* α-cristobalite SiO2(101) with 4.9 single silanols per nm², C atom (in a molecule with no bond to the surface; bonded to 3 H and C; one of 3 alike) of intact adsorbed tBuNH2, coverage 0.61 per nm²: r2SCAN+rVV10 bond length C-H 1.09 Å, bond length C-C 1.53 Å, height above the adsorbate-free surface's top heavy atom 3.3 Å